1. Li2BaSiSTeSe2 in Cm: r2SCAN bulk modulus 34 GPa
2. CuAgTlAlS4 in I-4: r2SCAN bulk modulus 67 GPa
3. V3Ru5 in Pbam: MACE-MPA-0 (machine-learned potential) bulk modulus 257 GPa
4. InGa5TeSe5 in Cm: PET-OMat-S+D3(BJ) (machine-learned potential) bulk modulus 27 GPa
5. Ag4CuAl3 in P2/m: EAM (force field) bulk modulus 110 GPa
6. Sc2MoSi2 in P4/mbm: PBEsol bulk modulus 135 GPa
7. V2Rh3 in Immm: PBEsol bulk modulus 259 GPa
8. ScHf3C2S2 in P3m1: MACE-MPA-0 (machine-learned potential) bulk modulus 162 GPa